Simulation summary

| Crystal | Symmetry | Method | Remark | Mixing energy relative to PbS and CdS in the Fm$\bar{3}$m structure [meV atom⁻¹] |
|---|---|---|---|---|
| CdPbS$_{2}$ | C2/m | SCAN+rVV10 | doubtful: the cell and its end members may not have kept one structure | 21.92 |